Computed values

According to MACE-MPA-0 (machine-learned potential), CoNi3Sn6Y (Cm) (under biaxial strain of -2% in the (001) plane) has an energy difference ΔE with respect to the unstrained lattice of 6.349 meV atom⁻¹ and a mean in-plane stress (negative in compression) of -2.630 GPa.

At the r2SCAN level, CoCu4Nb (F-43m) (under biaxial strain of -1.5% in the (001) plane) shows an energy difference ΔE with respect to the unstrained lattice of 6.066 meV atom⁻¹ and a mean in-plane stress (negative in compression) of -5.417 GPa.

At the LDA level, an ultrathin sheet of tungsten disulfide (in-plane εxx = εyy = +1%) shows an energy difference ΔE with respect to the unstrained lattice of 2.983 meV atom⁻¹ and a mean in-plane 2D stress (positive = tensile) of 1.851 N/m.

According to PET-OMAD-S (machine-learned potential), Sr (Im-3m) (+0.75% biaxial strain in the (111) plane) has an energy difference ΔE with respect to the unstrained lattice of 0.602 meV atom⁻¹ and a mean in-plane stress (negative in compression) of 0.253 GPa.